DFT results

compound	symmetry	method	computed absorption onset energy minus bandgap [eV]	E_onset (direct absorption, α = 10/μm) [eV]	linear absorption coefficient (direct transitions, 589 nm) [per μm]	limiting efficiency of a 0.5-micrometre-thick solar cell based on the direct absorption spectrum [%]
bismuth indium selenide BiInSe3	Pnma	r2SCAN shifted to the HSE06 gap with spin–orbit coupling	0.22	1.92	16	25.2